Calculated properties

According to Tersoff (force field), 19H-SiC (#156) (ε_biax = -0.5% in the (10-10) plane) has an energy difference ΔE with respect to the unstrained lattice of 0.916 meV atom⁻¹ and an average in-plane stress (σ_xx + σ_yy)/2 (tensile > 0) of -2.939 GPa.